* cubic Ba1 Hg1 Na1 Sb1 (space group F-43m, cubic): r2SCAN+rVV10 hole effective mass mh* harmonically averaged over directions 0.947 m0
* monoclinic Lu1 O7 Sc1 Si2 (space group C2, monoclinic): DFT (PBEsol) (remark: without LO-TO splitting) ω_max(Γ) 1079 1/cm